Calculations on Ag2ZnGeSe2S2 (space group C2) with PET-OMAD-S (machine-learned potential) yield a polycrystalline shear modulus in the Voigt-Reuss-Hill approximation of 19.45 GPa, a Young's modulus (Voigt–Reuss–Hill average) of 52.73 GPa, a Γ-point frequency of the computational cell's topmost phonon branch of 350.3 cm⁻¹, an enthalpy of mixing ΔH<sub>mix</sub> from the I-42m end members Ag<sub>2</sub>ZnGeS<sub>4</sub> and Ag<sub>2</sub>ZnGeSe<sub>4</sub> of 1.752 meV per atom, a Poisson's ratio (Voigt–Reuss–Hill average) of 0.356 and a speed of sound (longitudinal, polycrystalline) of 4.038 km/s.